PBEsol ΔSCF on r2SCAN+rVV10 geometries gives a C atom (bonded to 2 H, N and C; one of 4 alike) of intact adsorbed SiH2(NEt2)2 on bare (001) surface of C54-TiSi2 (coverage 0.64 per nm²) (remark: its lab check passed, but had no case like this; the thin slab distorts; the surface is metastable, as it has a lower form; partly dissociated, with a bond stretched by over 18%) a C 1s binding energy (referenced to the Fermi level, calibrated to one measured line) of 285.57 eV.
r2SCAN+rVV10 gives polar orthorhombic Hf0.5Zr0.5O2 (space group 29) with cation-site Ba at 3.12% and compensating O vacancies on 1.56% of the O sublattice ((001) film at -1% biaxial strain, one quasi-random Zr16Hf15BaO63 cell) (remark: not checked against measurements) a cell parameter a of 5.219 angstrom, a b of 4.992 angstrom and a cell length c of 5.123 angstrom.
CCSD(T)//ωB97X-D3(BJ) predicts that the gas-phase ion-pair formation e⁻ + Ru(CO)(CNMe) → Ru(CO)⁺ + CNMe⁻ (as loosely held pieces) + e⁻ (CNMe: methyl isocyanide) (remark: not checked against measurements; some of this molecule's thresholds have a large triples correction; a ground state's spin is unsure) has a thermochemical threshold at 0 K of 9.67 eV.
HSE06 (partly with r2SCAN force constants) + T-matrix and Boltzmann transport gives a substitutional selenium impurity at the germanium site in zinc blende Ge0.5Si0.5 (ordered model, charge +2, no free-carrier scattering, 1e20 defects/cm³) (remark: the same calculation in r2SCAN missed its lab check on dopants that give free carriers; from a small supercell, whose images affect the defect strongly; the real, disordered material conducts heat much less well) a mode-averaged phonon-defect scattering rate at ν = 0.5 THz of 0.0038 ns⁻¹, a mode-averaged phonon-defect scattering rate at ν = 1 THz of 0.064 ns⁻¹, a mode-averaged phonon-defect scattering rate at ν = 1.5 THz of 0.34 ns⁻¹, a mode-averaged phonon-defect scattering rate at ν = 2 THz of 1.2 ns⁻¹, a mode-averaged phonon-defect scattering rate at ν = 3 THz of 14 ns⁻¹ and a mode-averaged phonon-defect scattering rate at ν = 4 THz of 11 ns⁻¹.
scalar-relativistic ωB97M-V gives an isolated pair of neutral Tc and Cs atoms (lowest electronic state found, classical scattering by the repulsive part of the potential, by centre-of-mass energy) (remark: not checked against measurements) a σ_m at 100 eV of 5.54 Å², a σ_m at 300 eV of 3.56 Å², a σ_m at 1000 eV of 1.97 Å² and a σ_m at 3000 eV of 1.07 Å².
rev-vdW-DF2 gives I adlayer on the Si-terminated t-WSi2(112) surface (1.24 nm² cell) a work function at an adsorbate density of 4.8 nm⁻² of 5.30 eV and a layer-averaged Bader charge of the adsorbates at a surface density of 4.8 nm⁻² of -0.42 e.
r2SCAN+rVV10//rev-vdW-DF2 predicts that bond cleavage in adsorbed SiIN(C(CH3)(NCH(CH3)2))(CH(CH3)2) yielding the adsorbates iPr-amd and SiI on silicon-terminated NiSi2(111) (iPr-amd: N,N'-diisopropylacetamidinate) (remark: the same calculation in rev-vdW-DF2 missed its lab check; the surface itself rearranges; a lower path, on which other bonds change too, may exist) has a forward activation barrier from the adsorbed reactant of 1.22 eV.
ωB97X-D3(BJ) predicts that gaseous SnCl2(AsH3) (name: (arsine)dichlorotin) has a Sn(center)–Cl(ligand) distance of 2.400 angstrom, a Sn–As distance of 2.822 angstrom, an angle between the Sn–As and Sn–Cl bonds of 80 ° and a Cl–Sn–Cl interatomic angle of 97 °.